Relaxed structures from a DFT study of HI adsorbed on Mo(110) precovered with 2.9 (CH3)3CN per nm²

They can include metastable forms and reference structures, such as a clean host or a free molecule. Learned potentials proposed many of the starting structures, and made any amorphous part.

A slab (C20H46IMo100N5), relaxed in rev-vdW-DF2 with the first 50 atoms held:
172
Lattice="13.6343 0 0 -4.5448 12.8545 0 0 0 25" pbc="T T F"
Mo 0 0 6
Mo 2.727 0 6
Mo 5.454 0 6
Mo 8.181 0 6
Mo 10.907 0 6
Mo -0.909 2.571 6
Mo 1.818 2.571 6
Mo 4.545 2.571 6
Mo 7.272 2.571 6
Mo 9.998 2.571 6
Mo -1.818 5.142 6
Mo 0.909 5.142 6
Mo 3.636 5.142 6
Mo 6.363 5.142 6
Mo 9.089 5.142 6
Mo -2.727 7.713 6
Mo 0 7.713 6
Mo 2.727 7.713 6
Mo 5.454 7.713 6
Mo 8.181 7.713 6
Mo -3.636 10.284 6
Mo -0.909 10.284 6
Mo 1.818 10.284 6
Mo 4.545 10.284 6
Mo 7.272 10.284 6
Mo 0.909 1.286 8.226
Mo 3.636 1.286 8.226
Mo 6.363 1.286 8.226
Mo 9.089 1.286 8.226
Mo 11.816 1.286 8.226
Mo 0 3.856 8.226
Mo 2.727 3.856 8.226
Mo 5.454 3.856 8.226
Mo 8.181 3.856 8.226
Mo 10.907 3.856 8.226
Mo -0.909 6.427 8.226
Mo 1.818 6.427 8.226
Mo 4.545 6.427 8.226
Mo 7.272 6.427 8.226
Mo 9.999 6.427 8.226
Mo -1.818 8.998 8.226
Mo 0.909 8.998 8.226
Mo 3.636 8.998 8.226
Mo 6.363 8.998 8.226
Mo 9.089 8.998 8.226
Mo -2.727 11.569 8.226
Mo 0 11.569 8.226
Mo 2.727 11.569 8.226
Mo 5.454 11.569 8.226
Mo 8.181 11.569 8.226
Mo 5.46 0.016 10.438
Mo -0.906 2.579 10.446
Mo 0.905 5.146 10.449
Mo 6.378 5.133 10.398
Mo -0.01 7.733 10.446
Mo -3.612 10.28 10.446
Mo 4.553 10.276 10.401
Mo -1.807 12.827 10.445
Mo -0.003 0.009 10.461
Mo 10.898 0.002 10.476
Mo 1.834 2.553 10.453
Mo 4.538 2.564 10.465
Mo 7.266 2.585 10.454
Mo 9.996 2.562 10.455
Mo -1.817 5.141 10.479
Mo 3.653 5.131 10.458
Mo 9.089 5.122 10.476
Mo 2.714 7.715 10.454
Mo 5.457 7.706 10.461
Mo 8.187 7.713 10.474
Mo 10.907 7.703 10.452
Mo -0.902 10.281 10.482
Mo 1.819 10.291 10.479
Mo 7.28 10.28 10.477
Mo 3.632 12.848 10.461
Mo 6.415 1.235 12.588
Mo 0.894 1.27 12.572
Mo 3.662 1.289 12.645
Mo 9.048 1.338 12.629
Mo 0.058 3.795 12.601
Mo 2.713 3.874 12.644
Mo 5.483 3.863 12.639
Mo 8.195 3.872 12.612
Mo 1.834 6.388 12.555
Mo 4.565 6.393 12.558
Mo 7.255 6.393 12.634
Mo 10.012 6.443 12.591
Mo 0.94 8.943 12.634
Mo 3.692 9.011 12.611
Mo 6.32 9.037 12.641
Mo 8.262 11.508 12.585
Mo -2.741 11.575 12.627
Mo 2.706 11.578 12.565
Mo 5.475 11.582 12.632
Mo 11.8 1.263 12.671
Mo 10.95 3.872 12.682
Mo -0.926 6.41 12.665
Mo -1.825 8.976 12.676
Mo 9.067 8.973 12.678
Mo -0.004 11.585 12.669
N 10.343 0.361 13.94
N 4.1 2.934 13.934
N 7.623 8.024 13.941
N -1.202 4.761 13.965
N -1.357 10.594 13.95
I 2.585 8.425 15.079
H 4.969 11.032 15.328
C 10.234 0.249 15.425
H 5.794 1.411 15.376
C 4.204 2.911 15.425
H 0.313 3.026 15.374
C -1.007 4.747 15.449
H 1.054 5.435 15.35
H 6.559 5.978 15.429
H 8.986 6.262 15.434
C 7.581 7.891 15.43
C -1.351 10.649 15.447
H 3.678 12.256 15.433
H -0.087 12.43 15.446
H 3.158 1.006 15.544
H 6.379 3.093 15.495
H 4.736 5.018 15.543
H -0.149 6.74 15.496
H 5.46 7.386 15.48
H 7.438 11.833 15.534
H -2.797 12.298 15.464
H 8.671 1.747 15.645
H 12.246 2.623 15.637
H 9.735 7.875 15.607
H -2.079 8.606 15.629
H -3.512 10.682 15.64
H 10.31 2.419 15.696
H 2.997 4.699 15.71
H 6.467 9.726 15.732
H 0.799 10.915 15.687
H 12.348 0.692 15.778
H 2.12 2.419 15.785
C 5.592 2.398 15.834
H 10.485 4.573 15.813
C 0.107 5.724 15.832
C 6.418 6.988 15.847
H -0.312 8.768 15.753
H 8.235 9.929 15.765
C 4.689 11.994 15.79
C -0.605 3.344 15.894
H 11.136 6.228 15.907
C 8.878 7.253 15.903
C -2.653 11.306 15.924
C -0.133 11.445 15.931
C 9.697 1.564 16.005
C 3.113 2.004 15.999
C 3.999 4.328 15.973
C -1.268 9.236 16.025
C 7.07 12.759 15.996
C 11.342 5.179 16.147
C 7.409 9.267 16.064
H 2.631 9.752 16.281
H 5.665 2.289 16.928
H 0.253 5.741 16.925
H 6.369 6.905 16.946
H 4.648 11.855 16.883
H -0.43 3.311 16.982
H 8.892 7.125 16.998
H -2.649 11.427 17.019
H -0.171 11.595 17.023
H 9.678 1.518 17.106
H 3.225 1.897 17.09
H 4.1 4.335 17.071
H -1.345 9.259 17.125
H 7.024 12.611 17.087
H 11.438 5.083 17.24
H 7.397 9.192 17.163

A slab (C20H46IMo100N5), relaxed in rev-vdW-DF2 with the first 50 atoms held:
172
Lattice="13.6343 0 0 -4.5448 12.8545 0 0 0 25" pbc="T T F"
Mo 0 0 6
Mo 2.727 0 6
Mo 5.454 0 6
Mo 8.181 0 6
Mo 10.907 0 6
Mo -0.909 2.571 6
Mo 1.818 2.571 6
Mo 4.545 2.571 6
Mo 7.272 2.571 6
Mo 9.998 2.571 6
Mo -1.818 5.142 6
Mo 0.909 5.142 6
Mo 3.636 5.142 6
Mo 6.363 5.142 6
Mo 9.089 5.142 6
Mo -2.727 7.713 6
Mo 0 7.713 6
Mo 2.727 7.713 6
Mo 5.454 7.713 6
Mo 8.181 7.713 6
Mo -3.636 10.284 6
Mo -0.909 10.284 6
Mo 1.818 10.284 6
Mo 4.545 10.284 6
Mo 7.272 10.284 6
Mo 0.909 1.286 8.226
Mo 3.636 1.286 8.226
Mo 6.363 1.286 8.226
Mo 9.089 1.286 8.226
Mo 11.816 1.286 8.226
Mo 0 3.856 8.226
Mo 2.727 3.856 8.226
Mo 5.454 3.856 8.226
Mo 8.181 3.856 8.226
Mo 10.907 3.856 8.226
Mo -0.909 6.427 8.226
Mo 1.818 6.427 8.226
Mo 4.545 6.427 8.226
Mo 7.272 6.427 8.226
Mo 9.999 6.427 8.226
Mo -1.818 8.998 8.226
Mo 0.909 8.998 8.226
Mo 3.636 8.998 8.226
Mo 6.363 8.998 8.226
Mo 9.089 8.998 8.226
Mo -2.727 11.569 8.226
Mo 0 11.569 8.226
Mo 2.727 11.569 8.226
Mo 5.454 11.569 8.226
Mo 8.181 11.569 8.226
Mo 2.701 0 10.437
Mo 1.823 2.586 10.441
Mo 6.362 5.141 10.394
Mo 11.807 5.157 10.397
Mo -3.631 10.295 10.437
Mo 1.829 10.299 10.438
Mo 3.619 12.849 10.424
Mo 5.449 0.001 10.467
Mo 10.907 0.001 10.467
Mo 13.632 0.002 10.474
Mo -0.908 2.578 10.479
Mo 4.543 2.561 10.466
Mo 7.269 2.573 10.482
Mo 10.001 2.553 10.475
Mo 0.905 5.143 10.463
Mo 3.651 5.14 10.461
Mo 9.086 5.144 10.474
Mo 0.012 7.715 10.474
Mo 2.719 7.71 10.463
Mo 5.448 7.709 10.473
Mo 8.169 7.724 10.476
Mo 10.902 7.719 10.481
Mo -0.896 10.283 10.452
Mo 4.54 10.284 10.459
Mo 7.261 10.269 10.451
Mo 3.626 1.3 12.613
Mo 9.062 1.303 12.643
Mo -0.015 3.831 12.577
Mo 2.646 3.878 12.597
Mo 8.105 3.941 12.602
Mo 10.93 3.9 12.64
Mo -0.936 6.411 12.646
Mo 1.833 6.394 12.648
Mo 4.537 6.405 12.587
Mo 7.228 6.413 12.637
Mo 10.081 6.374 12.615
Mo -1.926 9.048 12.605
Mo 0.877 8.975 12.638
Mo 3.656 8.982 12.613
Mo -2.69 11.537 12.624
Mo -0.002 11.536 12.57
Mo 2.673 11.613 12.628
Mo 5.501 11.589 12.553
Mo 8.188 11.596 12.638
Mo 0.907 1.282 12.668
Mo 6.403 1.269 12.667
Mo 11.766 1.323 12.685
Mo 5.452 3.862 12.655
Mo 6.349 9.028 12.673
Mo 9.07 8.978 12.656
N 5 2.25 13.934
N 10.373 2.343 13.943
N 0.462 7.345 13.93
N -4.016 12.503 13.936
N 7.72 8.004 13.951
H 8.233 3.542 14.922
I 3.753 10.538 15.022
H 2.692 2.924 15.103
H 7.145 5.653 15.177
H 9.627 6.567 15.161
H 3.784 0.309 15.315
H 9.623 4.635 15.264
H 7.587 11.453 15.331
H 12.037 0.356 15.374
C 4.767 2.27 15.411
C 10.101 2.53 15.404
C 0.364 7.347 15.422
C 7.797 7.725 15.421
H -1.271 8.785 15.439
C -4.122 12.487 15.424
H 8.528 1.027 15.453
H 0.463 1.811 15.544
H 3.844 4.232 15.498
H -1.525 6.248 15.456
H -3.629 10.369 15.533
C 9.132 3.7 15.56
H -0.067 5.221 15.574
H 5.829 6.79 15.569
H 9.905 8.255 15.636
H 0.344 9.532 15.576
C 3.572 3.186 15.72
H 11.849 3.781 15.681
H 2.191 6.201 15.701
H 2.445 7.96 15.684
H -2.233 11.443 15.741
H 5.491 0.252 15.764
H 2.029 1.028 15.837
H 6.195 3.858 15.798
C 6.884 6.544 15.775
C 9.245 7.391 15.795
C 8.036 12.35 15.785
H 10.123 0.392 15.891
C 4.561 0.828 15.9
C -0.512 6.179 15.889
C -0.266 8.666 15.885
H 6.345 9.272 15.897
C 0.954 0.942 16.011
C 9.464 1.262 15.989
H 6.861 2.207 15.964
C 1.764 7.168 16.02
C -3.301 11.318 15.982
C 5.982 2.837 16.142
H 8.043 9.764 16.127
H 12.11 2.098 16.186
C 11.379 2.911 16.162
C 7.338 8.936 16.231
H 2.403 10.47 16.227
H 8.766 3.799 16.595
H 3.274 3.122 16.779
H 6.986 6.282 16.841
H 9.324 7.068 16.846
H 7.88 12.317 16.877
H 4.282 0.806 16.966
H -0.602 6.179 16.988
H -0.37 8.688 16.982
H 0.777 0.979 17.099
H 9.229 1.405 17.056
H 1.716 7.182 17.121
H -3.409 11.255 17.077
H 5.791 2.868 17.227
H 11.132 3.178 17.203
H 7.274 8.672 17.299

A slab (C20H46IMo100N5), relaxed in rev-vdW-DF2 with the first 50 atoms held:
172
Lattice="13.6343 0 0 -4.5448 12.8545 0 0 0 25" pbc="T T F"
Mo 0 0 6
Mo 2.727 0 6
Mo 5.454 0 6
Mo 8.181 0 6
Mo 10.907 0 6
Mo -0.909 2.571 6
Mo 1.818 2.571 6
Mo 4.545 2.571 6
Mo 7.272 2.571 6
Mo 9.998 2.571 6
Mo -1.818 5.142 6
Mo 0.909 5.142 6
Mo 3.636 5.142 6
Mo 6.363 5.142 6
Mo 9.089 5.142 6
Mo -2.727 7.713 6
Mo 0 7.713 6
Mo 2.727 7.713 6
Mo 5.454 7.713 6
Mo 8.181 7.713 6
Mo -3.636 10.284 6
Mo -0.909 10.284 6
Mo 1.818 10.284 6
Mo 4.545 10.284 6
Mo 7.272 10.284 6
Mo 0.909 1.286 8.226
Mo 3.636 1.286 8.226
Mo 6.363 1.286 8.226
Mo 9.089 1.286 8.226
Mo 11.816 1.286 8.226
Mo 0 3.856 8.226
Mo 2.727 3.856 8.226
Mo 5.454 3.856 8.226
Mo 8.181 3.856 8.226
Mo 10.907 3.856 8.226
Mo -0.909 6.427 8.226
Mo 1.818 6.427 8.226
Mo 4.545 6.427 8.226
Mo 7.272 6.427 8.226
Mo 9.999 6.427 8.226
Mo -1.818 8.998 8.226
Mo 0.909 8.998 8.226
Mo 3.636 8.998 8.226
Mo 6.363 8.998 8.226
Mo 9.089 8.998 8.226
Mo -2.727 11.569 8.226
Mo 0 11.569 8.226
Mo 2.727 11.569 8.226
Mo 5.454 11.569 8.226
Mo 8.181 11.569 8.226
Mo 13.627 0.01 10.448
Mo 12.721 2.574 10.384
Mo 6.363 5.11 10.441
Mo 9.095 5.144 10.44
Mo 2.73 7.736 10.432
Mo -3.611 10.287 10.438
Mo 4.559 10.267 10.41
Mo 0.922 12.844 10.398
Mo 1.811 2.579 10.463
Mo 4.548 2.562 10.463
Mo 7.274 2.571 10.479
Mo 9.997 2.572 10.485
Mo -1.817 5.141 10.468
Mo 0.916 5.148 10.464
Mo 3.628 5.148 10.463
Mo -0.006 7.708 10.487
Mo 5.459 7.703 10.462
Mo 8.182 7.708 10.466
Mo 10.904 7.706 10.452
Mo -0.904 10.277 10.487
Mo 1.819 10.285 10.474
Mo 7.282 10.28 10.481
Mo 3.635 12.845 10.482
Mo 6.344 12.848 10.473
Mo -1.802 12.853 10.457
Mo 0.908 1.29 12.564
Mo 3.631 1.285 12.562
Mo 6.357 1.266 12.637
Mo 11.852 1.337 12.62
Mo -0.012 3.821 12.614
Mo 10.907 3.842 12.589
Mo 5.424 3.883 12.637
Mo 4.549 6.402 12.564
Mo 7.285 6.409 12.615
Mo 10.053 6.371 12.6
Mo -0.975 6.483 12.63
Mo 0.974 8.943 12.649
Mo 3.713 8.984 12.61
Mo 5.489 11.544 12.644
Mo 8.255 11.533 12.586
Mo -2.758 11.587 12.62
Mo 0.008 11.594 12.643
Mo 2.715 11.596 12.554
Mo 9.137 1.245 12.69
Mo 2.745 3.821 12.67
Mo 8.175 3.831 12.68
Mo 1.796 6.388 12.656
Mo -1.821 9.016 12.694
Mo 6.346 9.024 12.666
Mo 9.092 8.969 12.657
N 10.588 0.279 13.934
N 6.754 2.886 13.944
N 1.317 4.772 13.947
N 7.72 8.005 13.942
N -1.389 10.68 13.946
H 7.963 11.612 14.963
I 2.535 8.819 15.101
H -0.967 5.489 15.233
H 8.996 5.969 15.151
H 13.007 0.455 15.286
H 6.252 6.218 15.318
C 10.855 0.108 15.398
H 6.219 0.641 15.407
H 7.957 0.972 15.378
C 6.733 2.756 15.433
H -0.301 3.057 15.373
C 1.077 4.752 15.424
C 7.791 7.779 15.419
C -1.401 10.812 15.438
H 5.502 10.94 15.423
H 4.569 2.511 15.548
H 0.256 6.774 15.477
H 9.934 7.449 15.468
H -3.564 11.014 15.476
H -2.691 12.565 15.454
H -0.31 12.681 15.509
H 1.407 2.602 15.604
H 8.769 3.537 15.57
H 0.743 11.244 15.566
C 7.761 12.515 15.582
H 11.274 2.227 15.67
H 5.131 4.2 15.653
C 9.013 6.906 15.735
H 5.642 7.828 15.734
H -2.207 8.815 15.732
C 7.002 1.301 15.811
C -0.033 5.753 15.77
H 2.804 6.042 15.782
H -0.433 8.895 15.798
H 8.87 9.613 15.824
C 0.64 3.348 15.869
H 7.493 4.719 15.928
C 6.481 7.131 15.893
C -2.681 11.539 15.86
C -0.217 11.658 15.909
H 4.319 12.178 15.876
C 5.356 3.166 15.957
H 3.109 4.311 16.017
H 7.097 9.764 15.952
H 2.671 10.329 16.017
C 5.373 11.889 15.972
C 10.678 1.433 16.148
C 7.788 3.673 16.053
C -1.356 9.422 16.078
H 9.633 1.754 16.159
C 2.37 5.107 16.162
C 7.952 9.109 16.153
H 7.966 12.23 16.627
H -0.254 5.748 16.849
H 9.061 6.645 16.804
H 7.042 1.172 16.906
H 0.482 3.326 16.96
H 6.533 6.876 16.964
H -2.753 11.597 16.959
H -0.197 11.718 17.01
H 5.59 11.711 17.038
H 5.329 3.112 17.058
H 7.894 3.474 17.133
H 11.013 1.323 17.192
H 2.182 5.217 17.242
H 8.019 8.94 17.24
H -1.401 9.495 17.177

A slab (C20H46IMo100N5), relaxed in rev-vdW-DF2 with the first 50 atoms held:
172
Lattice="13.6343 0 0 -4.5448 12.8545 0 0 0 25" pbc="T T F"
Mo 0 0 6
Mo 2.727 0 6
Mo 5.454 0 6
Mo 8.181 0 6
Mo 10.907 0 6
Mo -0.909 2.571 6
Mo 1.818 2.571 6
Mo 4.545 2.571 6
Mo 7.272 2.571 6
Mo 9.998 2.571 6
Mo -1.818 5.142 6
Mo 0.909 5.142 6
Mo 3.636 5.142 6
Mo 6.363 5.142 6
Mo 9.089 5.142 6
Mo -2.727 7.713 6
Mo 0 7.713 6
Mo 2.727 7.713 6
Mo 5.454 7.713 6
Mo 8.181 7.713 6
Mo -3.636 10.284 6
Mo -0.909 10.284 6
Mo 1.818 10.284 6
Mo 4.545 10.284 6
Mo 7.272 10.284 6
Mo 0.909 1.286 8.226
Mo 3.636 1.286 8.226
Mo 6.363 1.286 8.226
Mo 9.089 1.286 8.226
Mo 11.816 1.286 8.226
Mo 0 3.856 8.226
Mo 2.727 3.856 8.226
Mo 5.454 3.856 8.226
Mo 8.181 3.856 8.226
Mo 10.907 3.856 8.226
Mo -0.909 6.427 8.226
Mo 1.818 6.427 8.226
Mo 4.545 6.427 8.226
Mo 7.272 6.427 8.226
Mo 9.999 6.427 8.226
Mo -1.818 8.998 8.226
Mo 0.909 8.998 8.226
Mo 3.636 8.998 8.226
Mo 6.363 8.998 8.226
Mo 9.089 8.998 8.226
Mo -2.727 11.569 8.226
Mo 0 11.569 8.226
Mo 2.727 11.569 8.226
Mo 5.454 11.569 8.226
Mo 8.181 11.569 8.226
Mo 1.838 2.571 10.436
Mo 9.996 2.555 10.443
Mo 3.635 5.112 10.427
Mo 6.372 5.175 10.436
Mo 0.022 7.702 10.395
Mo 7.282 10.295 10.379
Mo -1.839 12.849 10.428
Mo 3.635 12.853 10.433
Mo 5.457 -0.001 10.497
Mo 10.905 0.008 10.481
Mo 13.627 0.015 10.465
Mo 4.559 2.562 10.464
Mo 7.28 2.564 10.48
Mo 12.719 2.569 10.497
Mo 0.908 5.138 10.462
Mo 9.085 5.141 10.479
Mo 11.801 5.132 10.475
Mo -2.716 7.703 10.459
Mo 2.735 7.702 10.478
Mo 5.444 7.708 10.451
Mo 8.177 7.729 10.458
Mo -0.903 10.277 10.461
Mo 1.836 10.289 10.492
Mo 4.552 10.286 10.484
Mo 9.991 10.286 10.459
Mo 0.07 3.817 12.594
Mo 2.679 3.889 12.598
Mo 5.467 3.862 12.62
Mo 8.179 3.874 12.564
Mo 1.82 6.439 12.584
Mo 4.538 6.351 12.637
Mo 7.253 6.437 12.621
Mo -0.893 6.461 12.623
Mo 9.95 6.457 12.646
Mo 0.921 8.939 12.633
Mo -1.824 8.98 12.552
Mo 9.096 9.019 12.594
Mo 6.452 9.067 12.608
Mo -2.658 11.548 12.592
Mo 5.438 11.549 12.561
Mo 8.172 11.548 12.621
Mo -0.05 11.568 12.632
Mo 0.935 1.28 12.651
Mo 3.63 1.283 12.657
Mo 6.375 1.267 12.673
Mo 9.064 1.266 12.665
Mo 11.816 1.32 12.679
Mo 10.949 3.891 12.683
Mo 3.759 8.912 12.672
Mo 2.697 11.51 12.677
N 13.238 0.25 13.931
N 11.36 5.588 13.948
N 5.42 7.786 13.9
N 1.258 10.534 13.931
N 4.91 2.323 13.955
H 3.368 4.341 14.866
H -3.265 11.366 15.156
H 1.952 0.168 15.318
H 2.528 2.796 15.273
H 6.089 4.354 15.252
H 7.197 6.292 15.269
H -1.658 7.854 15.338
C 13.417 0.073 15.407
I 9.323 1.496 15.429
C 4.695 2.671 15.4
C 11.503 5.726 15.432
H 0.044 5.974 15.429
C 5.569 7.754 15.398
C 1.2 10.447 15.419
H -0.535 11.761 15.443
C 3.377 3.449 15.533
H -0.505 4.279 15.493
H 7.741 7.984 15.45
H 0.769 8.312 15.529
H 2.498 8.711 15.511
H 6.122 9.852 15.522
H 7.996 10.947 15.512
H 4.715 5.782 15.648
H 10.246 7.509 15.573
H -0.931 10.037 15.568
H 2.077 12.419 15.554
H 0.438 2.121 15.723
H 3.511 7.078 15.702
H 4.388 9.548 15.726
H 3.248 11.102 15.71
C -3.375 12.339 15.68
H 6.809 12.264 15.698
H 9.463 5.031 15.757
C -2.371 7.184 15.848
C 6.974 7.258 15.764
H 3.74 0.797 15.928
H 12.319 1.891 15.905
H 6.794 2.872 15.917
C 5.887 3.492 15.909
C -0.718 5.3 15.855
C 1.521 9.03 15.896
C -0.213 10.809 15.886
H 10.724 3.782 15.951
C 4.532 6.803 15.999
C 5.387 9.163 15.963
C 2.233 11.422 15.99
C 7.829 11.945 15.951
C -0.335 1.434 16.102
C 10.479 4.836 16.135
H 8.748 0.171 16.325
H 5.491 0.838 16.261
C 4.568 1.426 16.274
H 3.222 3.825 16.558
H -3.22 12.155 16.756
H 5.703 3.86 16.931
H 7.059 7.099 16.852
H -2.245 7.297 16.937
H -0.619 5.308 16.953
H 1.543 8.987 16.998
H -0.252 10.899 16.985
H 7.911 11.861 17.047
H 4.594 6.806 17.1
H 5.51 9.16 17.059
H 2.169 11.487 17.088
H -0.208 1.326 17.191
H 10.496 5.005 17.223
H 4.363 1.72 17.316
